Relaxed structures from a DFT study of the reaction SiH3Cl* → SiH3* + Cl* on Si-terminated Mo3Si(110) precovered with 3.0 CO per nm²

They can include metastable forms and reference structures, such as a clean host or a free molecule. Learned potentials proposed many of the starting structures, and made any amorphous part.

A slab (C4Mo48O4Si24), relaxed in rev-vdW-DF2 with the first 32 atoms held:
80
Lattice="11.9807 0 0 -3.9936 11.2955 0 0 0 22.5" pbc="T T F"
Si 5.99 0 6
Si 9.984 1.412 6
Si 1.997 2.824 6
Si 5.99 4.236 6
Si -1.997 5.648 6
Si 1.997 7.06 6
Si 5.99 8.472 6
Si -1.997 9.884 6
Mo 0.499 0.706 6.865
Mo 3.494 0.706 6.865
Mo -0.499 3.53 6.865
Mo 8.486 3.53 6.865
Mo 4.493 6.354 6.865
Mo 7.488 6.354 6.865
Mo 0.499 9.178 6.865
Mo 3.494 9.178 6.865
Mo 7.987 0.706 7.729
Mo 5.99 2.118 7.729
Mo 3.994 3.53 7.729
Mo 1.997 4.942 7.729
Mo 0 6.354 7.729
Mo -1.997 7.766 7.729
Mo 7.987 9.178 7.729
Mo 5.99 10.589 7.729
Mo 1.498 2.118 8.594
Mo 10.483 2.118 8.594
Mo 6.489 4.942 8.594
Mo 9.485 4.942 8.594
Mo 2.496 7.766 8.594
Mo 5.491 7.766 8.594
Mo -1.498 10.589 8.594
Mo 1.498 10.589 8.594
Si 3.981 1.41 9.425
Si 8 2.826 9.425
Si -0.01 4.24 9.437
Si 3.99 5.662 9.428
Si 7.989 7.051 9.438
Si -0.002 8.481 9.438
Si 3.997 9.87 9.428
Si -3.984 11.291 9.437
Mo 9.458 0.597 10.317
Mo 6.555 0.798 10.312
Mo 5.425 3.438 10.312
Mo 2.523 3.64 10.317
Mo 1.401 6.305 10.313
Mo -1.457 6.429 10.32
Mo -2.537 9.103 10.32
Mo 6.586 9.227 10.313
Mo 0 2.119 11.148
Mo 5.981 6.333 11.149
Mo 2.006 9.2 11.148
Mo 2.006 0.727 11.16
Mo 9.975 3.51 11.16
Mo 7.97 4.912 11.151
Mo 3.994 7.766 11.157
Mo 0.018 10.621 11.151
Mo 4.448 2.069 12.115
Mo 7.532 2.168 12.115
Mo 3.555 5.036 12.069
Mo 4.432 10.496 12.069
Mo 8.388 7.617 12.237
Mo -0.401 7.918 12.236
Mo 0.401 4.812 12.265
Mo 7.586 10.722 12.265
Si 6.038 0.07 12.688
Si 9.931 1.352 12.684
Si 2.048 2.886 12.685
Si 5.942 4.167 12.688
Si -1.956 5.704 12.662
Si 1.952 6.98 12.661
Si 6.035 8.553 12.661
Si -2.038 9.83 12.661
C 0.501 4.814 14.288
C 8.369 7.617 14.261
C -0.382 7.933 14.26
C 7.484 10.738 14.287
O 0.534 4.804 15.443
O 8.348 7.606 15.416
O -0.36 7.955 15.415
O 7.451 10.76 15.443
